Simulation summary

With LAK + Boltzmann transport with a constant mean free path, we obtain for Y3Ge5 (Fdd2) (at the r2SCAN equilibrium geometry, lattice constants ordered a < c < b) (remark: the same calculation in r2SCAN missed its lab check; a component's sign depends on the scattering that is assumed; so anisotropic that a polycrystal's value can lie far from the mean) a low-field ordinary Hall constant at 295 K for a field applied along the a direction (positive if hole-like) of 7.24 ×10⁻¹⁰ m³/C, an ordinary Hall coefficient R0 at 295 K in a weak field parallel to b (negative for electron-like carriers) of 9.53 ×10⁻¹⁰ m³/C, an ordinary Hall coefficient R0 in the low-field limit (T = 295 K, H ∥ c, negative for electrons) of 1.54 ×10⁻¹⁰ m³/C and a direction-averaged ordinary low-field Hall coefficient RH at 295 K (negative for electrons) of 6.11 ×10⁻¹⁰ m³/C. With r2SCAN+SOC + Boltzmann transport with a constant mean free path, we obtain for Pt3Al (P4/mbm) (geometry optimized at the r²SCAN level) (remark: the same calculation in r2SCAN missed its lab check; the mean Hall coefficient's sign depends on the scattering that is assumed) a low-field ordinary Hall constant at 295 K for a field applied along the a direction (positive if hole-like) of -0.922 ×10⁻¹⁰ m³/C, an ordinary Hall coefficient R0 in the low-field limit (T = 295 K, H ∥ c, negative for electrons) of 1.47 ×10⁻¹⁰ m³/C and a direction-averaged ordinary low-field Hall coefficient RH at 295 K (negative for electrons) of -0.126 ×10⁻¹⁰ m³/C. With r2SCAN + Boltzmann transport with a constant mean free path, we obtain for Ba2Pd (Pnma) (crystal structure from r2SCAN, cell edges b, a, c in order of increasing length) (remark: this method missed its lab check; so anisotropic that a polycrystal's value can lie far from the mean) a low-field ordinary Hall constant at 295 K for a field applied along the a direction (positive if hole-like) of 8.29 ×10⁻¹⁰ m³/C, an ordinary Hall coefficient R0 at 295 K in a weak field parallel to b (negative for electron-like carriers) of 7.93 ×10⁻¹⁰ m³/C, an ordinary Hall coefficient R0 in the low-field limit (T = 295 K, H ∥ c, negative for electrons) of 2.71 ×10⁻¹⁰ m³/C and a direction-averaged ordinary low-field Hall coefficient RH at 295 K (negative for electrons) of 6.31 ×10⁻¹⁰ m³/C. With r2SCAN + Boltzmann transport with a constant relaxation time, we obtain for Pd5InAs (P4/mmm) (geometry optimized at the r²SCAN level) (remark: this method missed its lab check on Hall coefficients for a constant mean free path; a component's sign depends on the scattering that is assumed) a low-field ordinary Hall constant at 295 K for a field applied along the a direction (positive if hole-like) of 2.42 ×10⁻¹⁰ m³/C, an ordinary Hall coefficient R0 in the low-field limit (T = 295 K, H ∥ c, negative for electrons) of 4.27 ×10⁻¹⁰ m³/C and a direction-averaged ordinary low-field Hall coefficient RH at 295 K (negative for electrons) of 3.04 ×10⁻¹⁰ m³/C.